Q: What does ωB97M-V//ωB97X-D3(BJ) give for the gas-phase dissociative ionization e⁻ + CBrI → CI⁺ + Br + 2 e⁻?
A: The E_th (thermochemical, 0 K) is 11.23 eV.

Task: estimate the B2GP-PLYP-D3(BJ)//ωB97X-D3(BJ) result for dissociative electron attachment to gas-phase NbF3Cl2 yielding NbF2Cl2⁻ + F (remark: not checked against measurements; a ground state's spin is unsure).
Answer: E_th (thermochemical, 0 K) 3.01 eV

Q: What does PBE0-D3(BJ)//ωB97X-D3(BJ) give for dissociative electron ionization of gaseous FeI2(CO)2 to CO, rearranged FeI2(CO)⁺ and 2e⁻ (remark: not checked against measurements; a ground state's spin is unsure)?
A: The E_th (thermochemical, 0 K) is 9.52 eV.

Task: estimate the r2SCAN-D4//ωB97X-D3(BJ) result for the gas-phase electron-impact dissociative ionization GaF(OH) + e⁻ → F⁺ + Ga(OH) + 2e⁻ (remark: not checked against measurements).
Answer: E_th (thermochemical, 0 K) 20.92 eV